{"compound": "monoclinic hafnium(IV) oxide", "system": "scandium–yttrium complex (ScHf–YHf), charge -1, spin 1/2, about C1 symmetry, nucleus: Sc with 7 O at 2.06 to 2.26 Å, part of the defect, 2.15 Å from the atom with the most spin", "method": "PBEsol on HSE06 geometries", "remark": "not checked against measurements; this charge is never the stable one", "CQ(⁴⁵Sc) [MHz]": 5.73}
{"compound": "SiO2(101) (α-cristobalite, 4.9 single silanols/nm²)", "system": "band of the torsion of OH bonded to Si (one mode per cell) at the reacting site after the step B-O-H* + HfCl4 → B-O-HfCl3* + HCl (earlier: BCl3 binds at O-H and loses Cl as HCl, then H2O replaces the grafted group's Cl with OH, releasing HCl (twice)), slab model with a cell area of 1.6 nm²", "method": "PBEsol", "remark": "such values missed their lab check in r2SCAN+rVV10; the product may have lower forms", "harmonic frequency [cm-1]": 823}
{"compound": "reaction Si2H6* → 2 SiH3* on Co/Si-terminated CoSi(100) precovered with 1.9 (Cp) per nm²", "system": "periodic surface cell of 1.56 square nanometres", "method": "RPBE//rev-vdW-DF2", "activation energy of the reverse reaction from the separately adsorbed products [eV]": 0.94, "apparent activation energy relative to the gas-phase reactant [eV]": -0.53}
{"compound": "zincblende gallium monoarsenide", "space_group": "F-43m, No. 216", "system": "vacancy–hydrogen complex (V_As–H_i), spin magnetic moments of 1 and 0 μB in charge states -1 and -2, respectively", "method": "HSE06", "remark": "one charge is never the lowest (negative U); the same atoms are lower as another defect; such values missed their lab check", "Franck–Condon shift dFC in charge state -1, from the geometry of charge state -2 [eV]": 0.44, "Franck–Condon shift dFC in charge state -2, from the geometry of charge state -1 [eV]": 0.67}
{"compound": "(2×1) reconstruction of clean Si(001)", "system": "band of the rock of GeH2 bonded to Ge (mixed with the rock of GeH2 bonded to two Ge; one mode per cell) at the reacting site after the step Ge2H6(g) → Ge2H5* + H* (at neighbouring atoms of two dimers in one row (bare Si and bare Ge)), slab model with a cell area of 2.4 nm²", "method": "PBEsol", "remark": "not checked against measurements; the product may have lower forms", "IR intensity per cell with the field normal to the surface [km/mol]": 0.0}
{"compound": "monoclinic zirconium(IV) oxide", "system": "substitutional rhodium on the zirconium site (RhZr), charge 0, spin 1/2, about C1 symmetry, nucleus: O with 1 Rh at 1.97 Å and 2 Zr at 2.17 to 2.21 Å, 1.97 Å from the atom with the most spin", "method": "r2SCAN on HSE06 geometries", "e²qQ/h for ¹⁷O [MHz]": -5.64, "∫(ρ↑ − ρ↓) dV over the atom's Voronoi cell [electrons]": 0.122}
{"compound": "amorphous phase of MgAl2O4", "system": "one Ar atom, at one cell's bottleneck, in a ring of 4 Al, 1 Mg and 5 O atoms, centred 1.57 Å from the nearest atom of the undisturbed glass, closest contact Ar to O 2.48 Å, at the transition state", "method": "r2SCAN+rVV10", "remark": "a learned potential made the glass; bonds of the glass change; a lower path may be missing", "Bader atomic charge Q(Ar) [e]": -0.08, "greatest distance moved by any atom of the glass [Å]": 0.92, "host strain energy [eV]": 2.12}
{"compound": "MoO2Br2 adsorbed on Mo(321) precovered with 12.6 NH per nm²", "system": "1.11 nm² cell", "method": "rev-vdW-DF2", "remark": "this method missed its lab check on clean surfaces; it may split as it lands; a ligand has nearly left the adsorbed molecule", "adsorption energy E_ads (negative = bound) [eV]": -3.64}
{"compound": "CH3O(ads) on Ir(111) precovered with cyclopentadienyl (Cp) groups at 1.9 per nm²", "system": "periodic surface cell of 1.61 square nanometres", "method": "optB88-vdW//rev-vdW-DF2", "remark": "the same calculation in rev-vdW-DF2 missed its lab check on clean surfaces; the layer has a lower arrangement that the search missed", "formation energy relative to CH4(g), H2O(g) and H2(g) [eV]": 0.99}
{"compound": "bilayer of α-In2Se3-type In2S3 (fourfold side up) on α-In2Se3-type In2S3 (fourfold side down) with its upper layer shifted 5/12 of the cell's long diagonal from AbBcA AcBbA stacking", "system": "at -4% biaxial strain, sites lettered from the bottom, anions in capitals, AbBcA BaCcB is at 1/3", "method": "r2SCAN+rVV10", "remark": "not checked against measurements; a layer's own planes slip at some shifts, so it may keep its form only by symmetry", "ΔE vs. AbBcA BaCcB stacking [meV per unit cell]": 7.79, "d_int (distance between the layers' facing atomic planes) [Å]": 3.101, "Δφ (electrostatic potential in vacuum, above minus below) [mV]": 10.6}
{"compound": "one N2 molecule on free-standing monolayer 1H-MoS2 with a vacancy of one Mo and all its six S neighbours", "system": "in its physisorption well", "method": "RPBE-D3(0) on r2SCAN+rVV10 geometries", "remark": "the molecule can also react with the sheet", "total m_spin [Bohr magnetons]": 6}
{"compound": "a-InZnO (In:Zn = 1:2)", "system": "O atom (bonded to 1 In and 2 Zn; 3.57 Å from the defect) at an O vacancy (charge 0; the missing O was bonded to 2 In and 2 Zn; nearest metals In at 1.8 Å, Zn at 1.8 Å, Zn at 2.5 Å, In at 2.7 Å and Zn at 3.1 Å)", "method": "HSE06 on r2SCAN geometries", "remark": "such values missed their lab check; a learned potential made the glass", "¹⁷O quadrupole coupling constant (C_Q) [MHz]": 3.23}
{"compound": "Cu substituting for Ta at the (11-22) twin boundary in WC-type TaN", "system": "most stable site, one solute atom per 0.84 nm²", "method": "r2SCAN", "nearest N neighbour distance from the Cu solute [Å]": 1.87, "nearest Ta neighbour distance from the Cu solute [Å]": 2.48, "q_Bader of the Cu solute [e]": -0.09, "Hirshfeld spin moment of the Cu solute [Bohr magnetons]": 0.00, "V_Voronoi of the Cu solute [Å³]": 17.2}
{"compound": "a Ge dangling bond (backed by three Ge) with P in place of the Ge near the interface of GeO2 on Ge(001)", "system": "0.8 Å into the Ge from interface 1", "method": "HSE06", "remark": "one site in one model; shallow levels aren't counted", "single stable charge state over the full range of EF in the Ge gap [e]": 0.00}
{"compound": "the aqueous cleavage of the Hf-O bond of Hf(OH)F2-OHf(OH)3 (a cluster model of HfO2) by H2O2 (keeping its O-O bond)", "system": "3 further explicit waters, etchant at 1 mol/L, an alternative to the lowest path found, a path on which the metal first binds the new group", "method": "LC-ωPBE-D3(BJ)/SMD//B3LYP-D4", "remark": "this method missed its lab check; the metal has fewer neighbors than in many solids, so may react far more easily than its film; the metal may hold too few waters; ωB97M-V's barriers on metals are below measured ones; forms with a further bridge, which can be much lower, were left out", "Δ‡G at 25 °C (greatest increase from the reactants or any preceding local minimum) [kJ/mol]": 68.2}
{"compound": "AlN(10-10) with coadsorbed NH2 and H, one on each first-layer Al and N atom, respectively", "system": "Cl atom (bonded to Al) of intact adsorbed AlCl3, 1.08 nm⁻² coverage", "method": "r2SCAN ΔSCF on r2SCAN+rVV10 geometries", "remark": "not checked against measurements", "Cl 2p3/2 binding energy minus that of Cl bonded to Al in gaseous AlCl3 [eV]": -4.24, "ΔBE_initial(Cl 2p3/2) vs. Cl bonded to Al in AlCl3(g) [eV]": -3.15, "Cl 2p3/2 BE shift due to final-state effects, referenced to Cl bound to Al in AlCl3 vapor [eV]": -1.09}
{"compound": "HCOOH* + Br* → HCOO* + HBr* step on the (110) surface of W", "method": "r2SCAN+rVV10//rev-vdW-DF2", "remark": "not checked against measurements", "reaction energy for separately adsorbed reactants and products [eV]": 1.55}
{"compound": "As substituting for Si at the coincidence interface of tetragonal MoSi2(110) with Ru(0001)", "system": "one solute atom per 1.24 nm², matched at 7:19 surface cells, rotated by 4.2°, Ru strained by 1.6% and 1.3%", "method": "PBEsol", "remark": "not checked against measurements; an idealized interface, with no sites tried inside the Ru", "E_seg,min (from a substitutional site in bulk MoSi2, negative if bound) [eV]": -0.39}
{"compound": "Cu (copper)", "space_group": "Fm-3m, No. 225", "system": "periodically ordered alloy containing 1 Mo_Cu per 16 Cu lattice sites, Cu15Mo, no net charge, symmetry Im-3m, stretched along [110], other stresses zero", "method": "r2SCAN", "remark": "not checked against measurements; run without spin, though a magnetic state lies lower at the highest stress; earlier instabilities weren't tested", "ideal strength in tension (first peak of the true stress vs. strain curve) [GPa]": 4.70, "engineering strain corresponding to the ideal tensile strength [%]": 6.9, "change in ideal tensile strength relative to the pure host [%]": -13.5}
{"compound": "Ti2CN", "space_group": "I4_1/amd, No. 141", "system": "rhenium diffusing by the vacancy mechanism, ordered compound, not a random alloy, X_Ti–V_Ti pair (X = migrating atom)", "method": "RPBE on r2SCAN geometries", "remark": "not checked against measurements", "binding energy of the solute–vacancy pair (positive values mean binding) [eV]": 0.50}
{"compound": "reaction Ni(iPr-dad)* → Ni* + iPr-dad* on Ni/Si-terminated NiSi(111)", "system": "iPr-dad: 1,4-diisopropyl-1,4-diazabutadiene", "method": "harmonic transition-state theory on RPBE//rev-vdW-DF2", "remark": "the surface itself rearranges; the saddle has no imaginary mode on a rigid slab", "log10 of the reverse rate constant in s⁻¹ at 300 °C, per site at unit coverages": 0.3}
{"compound": "the reaction RuF3* → RuF2* + F* on Al/Ru-terminated RuAl(110)", "method": "harmonic transition-state theory on optB88-vdW//rev-vdW-DF2", "remark": "the same calculation in rev-vdW-DF2 missed its lab check on barriers; further bonds break past the saddle", "decadic logarithm of the forward rate coefficient in s⁻¹ at 200 °C": 7.9, "decadic logarithm of the forward rate coefficient in s⁻¹ at 300 °C": 9.0, "decadic logarithm of the forward rate coefficient in s⁻¹ at 400 °C": 9.7, "log10 of the reverse rate constant in s⁻¹ at 300 °C, per site at unit coverages": 6.2}
{"compound": "layered hexagonal AlN co-doped with 12.5 cat% Ca and 12.5 cat% Sn, held flat", "system": "relaxed lattice parameters and positions (zero stress), one Al36Ca6Sn6N48 SQS, no configurational averaging", "method": "r2SCAN+rVV10", "remark": "not checked against measurements", "E − Ewz [meV per formula unit]": 239.2}
{"compound": "gaseous Ru(NH2)2Cl4", "method": "r2SCAN-D4//ωB97X-D3(BJ)", "remark": "the singlet is spin-contaminated, so the true gap may be twice this; spin-contaminated; a species has a lower, rearranged form", "singlet–triplet energy difference (singlet minus triplet) [kJ/mol]": 2.5}
{"compound": "In2O3 (amorphous)", "system": "O atom (of a hydroxyl; neighbours In at 2.23 Å (which has 5 O), In at 2.31 Å (5 O), In at 2.38 Å (5 O); H at 0.980 Å; 0.98 Å from the defect) at interstitial H (charge +1; as a hydroxyl; nearest metals In at 2.6 Å, In at 2.7 Å, In at 2.8 Å, In at 2.9 Å and In at 2.9 Å), broadening = 1 eV, energy calibrated to expt. ZnO peak", "method": "r2SCAN with half a core hole", "remark": "such values missed their lab check; a learned potential made the glass", "O K-edge XANES onset energy at σ = 0.25 Mb [eV]": 533.13, "E_centroid (O K-edge XAS, 528–548 eV) [eV]": 539.78, "X-ray absorption peak energy Ep (O K edge, 1st of 2 peaks) [eV]": 535.3, "photon energy of O K-edge absorption peak 2 of 2 [eV]": 540.2}
{"compound": "SiH(NMe2)3 adsorbed on bare hexagonal La2O3(0001)", "system": "coverage 0.83 per nm², intact", "method": "rev-vdW-DF2//r2SCAN+rVV10", "remark": "not checked against measurements", "adsorption energy (negative if bound) [eV]": -0.98}
{"compound": "a-ZrO2 on a-SiO2", "system": "Zr atom (bonded to 1 H at 1.81 Å and 5 O at 2.06 to 2.31 Å; bonded to the added H; 1.0 Å into the amorphous ZrO2 from the interface) at interstitial H (charge -1; 0.4 Å into the amorphous SiO2 from the interface) in a stack", "method": "r2SCAN ΔSCF on HSE06 geometries", "remark": "atoms' shifts narrowly missed their lab check; one small model of the interface; includes a wider rearrangement of the stack", "XPS binding-energy shift of Zr 3d from the same atom's defect-free value [eV]": -0.51}
{"compound": "β-Si3N4(0001) (NH2: 6.0 nm⁻², NH: 6.0 nm⁻²)", "system": "band of the bend of NH bonded to Hf and Si (mixed with the motion of the slab's own bonds; one mode per cell) at the reacting site before the step N-Hf(NH2)(NMe2)2* + NH3 → N-Hf(NH2)2(NMe2)* + HNMe2 (earlier: Hf(NMe2)4 binds at N-H and loses NMe2 as HNMe2, then NH3 replaces the grafted group's NMe2 with NH2, releasing HNMe2), slab model with a cell area of 1.5 nm²", "method": "r2SCAN+rVV10", "remark": "not checked against measurements", "IR intensity per cell with the field normal to the surface [km/mol]": 150}
{"compound": "h-boron nitride", "system": "aluminum–boron complex (AlB–BN), at the measured lattice, charge +3, spin 1/2, about Cs symmetry, nucleus: N with 4 B at 1.54 to 1.57 Å, 1.57 Å from the atom with the most spin", "method": "DD-PBE0 on HSE06 geometries", "isotropic hyperfine parameter A_iso of ¹⁴N [MHz]": 4.57, "axial part b of the ¹⁴N hyperfine interaction (A∥ = a_iso + 2b) [MHz]": 1.68, "¹⁴N quadrupole coupling constant e²qQ/h [MHz]": 1.07, "∫(ρ↑ − ρ↓) dV over the atom's Voronoi cell [electrons]": 0.023}
{"compound": "N on O's site near the interface of amorphous Al2O3 on amorphous InGa3Zn2O8", "system": "0.7 Å into the amorphous Al2O3 from interface 1, at a site bonded to 3 Al", "method": "HSE06", "remark": "one site in one model; this method missed its lab check", "A_iso(14N) of the atom with the highest spin population, q = +4 [MHz]": 46.4}
{"compound": "diamond-cubic germanium", "system": "substitutional sodium (NaGe), q = -3, Na displaced from the lattice site on relaxation, similar to a vacancy–interstitial complex", "method": "r2SCAN", "Na off-site displacement Δr [Å]": 1.11}
{"compound": "reaction Ta(CH3)3Cl* → Ta(CH3)2Cl* + CH3* on Al-terminated Al3Ta(110) precovered with 2.9 C2H5 per nm²", "system": "periodic surface cell of 1.4 square nanometres", "method": "optB88-vdW//rev-vdW-DF2", "remark": "the same calculation in rev-vdW-DF2 missed its lab check on clean surfaces' barriers; the saddle has no imaginary mode on a rigid slab", "Ea from the adsorbed reactant [eV]": 0.92, "activation energy of the reverse reaction from the separately adsorbed products [eV]": 0.89}